DFT results

[r²SCAN] K2MnCl4Br2 (space group I4/mmm, No. 139): maximum atom-resolved spin moment = 3.116 μB
[LDA] B2 ScZn (space group Pm-3m), Ga substituting for Zn, 1 in 16: average DOS within approximately ±0.4 eV of the Fermi level = 0.872 states/eV per atom
[PBEsol] IrCuAl2 (space group Cmme, No. 67), Si substitutional on Al (12-fold site), 1 in 24: average DOS within approximately ±0.4 eV of the Fermi level = 0.142 states/eV per atom
[r²SCAN] PdZrAs2(100) slab (space group P4/nmm, No. 129), 3.9 Å film (remark: doubtful): average DOS within approximately ±0.2 eV of the Fermi level = 0.347 states/eV per atom